With MS0, we obtain for CuAg5 in Cmmm (+3% biaxial strain in the (001) plane) (remark: doubtful: the k-mesh, or the interpolation on it, may be too coarse) a N(E) within ~0.2 eV of EF of 0.264 states/eV per atom.

With AM05, we obtain for the yttrium manganese aluminum silicide Y3MnAl3Si2 in P-62m, #189 a N(E) within ~0.2 eV of EF of 0.608 states/eV per atom, a spin polarisation near the Fermi level of -50.97 % and a max. atomic spin moment ms of 2.280 Bohr magnetons.

With DFT-r2SCAN, we obtain for the potassium molybdenum selenide K3MoSe4 in I-43m, #217 a N(E) within ~0.2 eV of EF of 0.451 states/eV per atom, a spin polarisation near the Fermi level of 99.98 % and a max. atomic spin moment ms of 0.856 Bohr magnetons.

With DFT (LDA), we obtain for intermetallic Mn5Tl2Al in I4/mmm, #139 (remark: not the ground state) a N(E) within ~0.2 eV of EF of 0.975 states/eV per atom, a spin polarisation near the Fermi level of 4.10 % and a max. atomic spin moment ms of 2.200 Bohr magnetons.